DFT results

HfO2 (polar orthorhombic, No. 29) doped with Sc on 12.5% of cation sites and F on 6.25% of anion sites, stress-free boundary conditions, one quasirandom Hf28Sc4O60F4 simulation cell, whole-cell polarization switching that swaps polar and spacer layers
functional: r2SCAN+rVV10
remark: not checked against measurements
energy of the reversed state relative to the start, with the dopants left in place: 57.3 meV per formula unit
spontaneous polarization (half the charge switched along c): 50.2 μC/cm²

HfO2 (polar orthorhombic, No. 29) doped with Ta on 3.12% of cation sites and N on 1.56% of anion sites, stress-free boundary conditions, one quasirandom Hf31TaO63N simulation cell, whole-cell polarization switching that swaps polar and spacer layers
functional: DFT (LDA)
remark: not checked against measurements
energy of the reversed state relative to the start, with the dopants left in place: 5.5 meV per formula unit
spontaneous polarization (half the charge switched along c): 57.4 μC/cm²